Within r2SCAN, CrRu3 in P63/mmc is found to have a R(450 nm) of 69 %, a R(550 nm) of 68 %, a R(633 nm) of 66 % and a R(650 nm) of 65 %.
monoclinic Tl<sub>4</sub>PoO in P2<sub>1</sub>/m was studied in r2SCAN+rVV10, where its V/N equals 30.8 Å³/atom.